Calculated properties

Cu substituting for Ni (next to 8 Ni and 5 Si) in IrNi3Si2 (space group Pmc21) (1 in 12) was studied in r2SCAN, where its N(E) within ~0.4 eV of EF equals 0.263 states/eV per atom. A chlorine substitutional on tellurium (ClTe) (site 1 of 6) in HgZn2Te3 (space group Cm) (1-in-18 replacement) was studied in r²SCAN+SOC, where its calculated largest Eg near the Fermi energy equals 0.634 eV and its calculated energy of the lowest unoccupied state relative to the highest occupied state equals 0.000 eV.